Calculated properties

cubic lanthanum hafnate (110) with a cubic gallium arsenide (110) overlayer; r2SCAN+rVV10; ideal work of separation 0.81 J/m^2; shortest nearest-neighbor distance across the interface 1.92 Å; interface dipole potential 1.77 eV
trigonal Ag₂BaS₂(101̄1) with a tetragonal Ca₄As₂O(101) overlayer; r2SCAN+rVV10; ideal work of separation 1.29 J/m^2; shortest nearest-neighbor distance across the interface 2.66 Å; interface dipole potential -0.30 eV
NaTl-type LiGa(111) with a hexagonal pentatitanium trisilicide (0001) overlayer; r2SCAN+rVV10; ideal work of separation 2.69 J/m^2; shortest nearest-neighbor distance across the interface 2.48 Å; contact potential difference -0.19 eV
C49 zirconium disilicide (010) with a fcc nickel(100) overlayer; r2SCAN+rVV10; ideal work of separation 5.11 J/m^2; shortest nearest-neighbor distance across the interface 2.17 Å; contact potential difference -0.37 eV